{"formula": "ferroelectric o-phase (Pca21) Hf0.5Zr0.5O2 (001) layer between two grounded Mo (110) contacts", "case": "8 cation planes thick, ordered alloy, bcc Mo strained to fit the film, single domain, polarization counted from cubic fluorite, with Si in place of all the outermost cations at its top interface, polarized toward the top interface", "xc": "RPBE on r2SCAN+rVV10 geometries", "remark": "the same calculation in HSE06 missed its lab check; an interface reacted", "electron barrier (interface that the polarization points away from) [eV]": 1.35, "electron barrier (interface that the polarization points toward) [eV]": 0.74, "hole barrier (interface that the polarization points away from) [eV]": 2.78, "hole barrier (interface that the polarization points toward) [eV]": 3.39}
{"formula": "TiN/o-Hf0.5Zr0.5O2/TiN stack in short circuit ((001)-oriented Pca2_1 film, Ti-terminated (111) electrodes)", "case": "film: 8 cation layers of ordered alloy, electrodes: rock-salt TiN strained to film, model: abrupt and single-domain, P reference: cubic fluorite, top interface: 1/6 O added per outermost cation, P direction: away from top", "xc": "RPBE on r2SCAN+rVV10 geometries", "remark": "the same calculation in HSE06 missed its lab check; the film became distorted at an interface", "electron barrier (interface that the polarization points away from) [eV]": 0.69, "electron barrier (interface that the polarization points toward) [eV]": 0.47, "hole barrier (interface that the polarization points away from) [eV]": 3.44, "hole barrier (interface that the polarization points toward) [eV]": 3.66}